DFT results

Formula & Space group & Theory & Remark & Electron band mass [m₀] \\
\hline
GaAl4N3As2 & #1 & DFT-PBEsol & doubtful & 0.29 \\
AsSeCl & #156 & r²SCAN+D3(BJ) & - & 0.30 \\
AgScSrTe2Se & #36 & r²SCAN+rVV10 & - & 0.76 \\
LuNaPo2 & #166 & optPBE-vdW & - & 0.46 \\
SrBaB2F10 & #44 & DFT-PBEsol & - & 0.54 \\
Al4Sc4GaYN10 & #5 & DFT-PBEsol & - & 0.43 \\
HgLiFrSe2 & #119 & DFT-r2SCAN & - & 0.15 \\
Pt3Ti3Ge2Si & #44 & WC & doubtful & 0.55 \\